First-principles data

compound	symmetry	case	method	result
Zn₃MgO₄	Pm3̄m	-	GGA-PBEsol	unit-cell parameter a 4.254 Å
TaSnS2Se2	Pm	P substituting for S (next to 2 Sn and 1 Ta), 1 in 8	PBE+D3(BJ)	unit-cell parameter a 5.819 Å; lattice parameter b 3.574 Å; lattice constant c 6.610 Å; average nearest-neighbor distance at the 3-coordinate dopant site 2.565 Å; relative change in mean atomic volume -0.403 %
Ta₂YLaO₈	P2	-	LDA	unit-cell parameter a 5.167 Å; lattice parameter b 5.488 Å; lattice constant c 5.343 Å
Al₂PAs	Cm	Cd substituting for Al (Cd_{Al}) (site 5 of 6), 5.56% Cd	r²SCAN	unit-cell parameter a 17.29 Å; lattice parameter b 3.929 Å; lattice constant c 7.940 Å; average nearest-neighbor distance at the 4-coordinate dopant site 2.577 Å; relative change in mean atomic volume 1.089 %
ZrHf₂C₃	P2/m	B substituting for C (B_{C}) (site 1 of 4), 8.33% B	GGA-PBEsol	unit-cell parameter a 5.690 Å; lattice parameter b 3.286 Å; lattice constant c 8.045 Å; average nearest-neighbor distance at the 6-coordinate dopant site 2.357 Å; relative change in mean atomic volume 0.824 %
TaSi₄C₅	R3m	-	GGA-PBEsol	unit-cell parameter a 3.126 Å; lattice constant c 39.23 Å
InGaSe2	R3m	Zn substituting for Ga, 1 in 7	PBE+D3(BJ)	unit-cell parameter a 3.910 Å; lattice constant c 23.89 Å; average nearest-neighbor distance at the 4-coordinate dopant site 2.523 Å; relative change in mean atomic volume -1.114 %
SnMgAs₂	R3m	-	GGA-PBEsol	unit-cell parameter a 4.290 Å; lattice constant c 20.77 Å; crystal density 4.408 g/cm^3; average distance from each atom to its closest neighbor 2.582 Å; shortest interatomic distance 2.535 Å